{"formula": "ScFe2SnO6", "sg": "R3", "case": "neutral Fe-on-Sc antisite, 40-atom cell, from the pure elements", "xc": "GGA-PBEsol", "ΔEf [eV]": 5.65}